Computed values

Compound & Space group & Theory & Remark & Result \\
\hline
orthorhombic Ba$_{2}$PtO$_{4}$ & Cmmm & GGA-PBEsol & doubtful: the gap is so narrow that the bands may be inverted & hole eff. mass (directional harmonic avg.) 1.103 mₑ \\
rhombohedral Pt$_{3}$S$_{4}$O$_{2}$ & R3 & TASK & - & hole eff. mass (directional harmonic avg.) 0.962 mₑ \\
rhombohedral Ca$_{2}$LaNbO$_{6}$ & R-3 & mBEEF & - & hole eff. mass (directional harmonic avg.) 3.391 mₑ \\
Sc2MoN4 & Fddd & r²SCAN & - & hole eff. mass (directional harmonic avg.) 0.913 mₑ \\
MgZn3Se4 & P-43m & r²SCAN-L & - & hole eff. mass (directional harmonic avg.) 0.342 mₑ \\
LuAlWO6 & P312 & AM05 & - & hole eff. mass (directional harmonic avg.) 1.670 mₑ \\
monoclinic Cu$_{2}$InAlO$_{4}$ & C2/m & EV93 & doubtful & hole eff. mass (directional harmonic avg.) 3.277 mₑ \\
orthorhombic CdHgZn$_{2}$S$_{4}$ & Amm2 & GGA-PBEsol & - & hole eff. mass (directional harmonic avg.) 0.240 mₑ; arithmetic mean of the Voigt and Reuss shear moduli 23.79 GPa; VRH-averaged elastic modulus E 64.03 GPa; ν (Hill average) 0.346; isotropic aggregate V$_{P}$ 4.318 km s⁻¹ \\
cubic Cs$_{3}$KH$_{4}$ & Pm-3m & GGA-PBEsol & - & hole eff. mass (directional harmonic avg.) 0.580 mₑ; arithmetic mean of the Voigt and Reuss shear moduli 7.88 GPa; VRH-averaged elastic modulus E 19.06 GPa; elastic stiffness c11 26.71 GPa; elastic stiffness c12 3.01 GPa; elastic stiffness c44 5.96 GPa \\
orthorhombic MgCd$_{2}$Zn$_{2}$Se$_{5}$ & Imm2 & GGA-PBEsol & - & hole eff. mass (directional harmonic avg.) 0.260 mₑ; arithmetic mean of the Voigt and Reuss shear moduli 19.18 GPa; VRH-averaged elastic modulus E 51.60 GPa; ν (Hill average) 0.345; isotropic aggregate V$_{P}$ 3.996 km s⁻¹ \\
tetragonal Al$_{4}$PBiSb$_{2}$ & P-4m2 & r²SCAN-L & - & hole eff. mass (directional harmonic avg.) 0.186 mₑ \\
cubic LiZrRuBi & F-43m & TASK & - & hole eff. mass (directional harmonic avg.) 0.594 mₑ \\
trigonal SrSn$_{2}$Te$_{3}$ & P-3m1 & BLYP & - & hole eff. mass (directional harmonic avg.) 0.202 mₑ \\
tetragonal Cs$_{2}$CaI$_{4}$ & I4/mmm & r²SCAN & - & hole eff. mass (directional harmonic avg.) 1.824 mₑ \\
tetragonal NaLiCdSnTe$_{4}$ & I-4 & vdW-DF-cx & - & hole eff. mass (directional harmonic avg.) 0.416 mₑ; arithmetic mean of the Voigt and Reuss shear moduli 5.37 GPa; VRH-averaged elastic modulus E 14.96 GPa; elastic stiffness c11 36.56 GPa; elastic stiffness c12 23.62 GPa; elastic stiffness c13 22.25 GPa \\
trigonal HgMn$_{3}$Se$_{3}$Te & P3m1 & mTASK & not the ground state & hole eff. mass (directional harmonic avg.) 0.300 mₑ; maximum site-projected spin moment 4.643 Bohr magnetons \\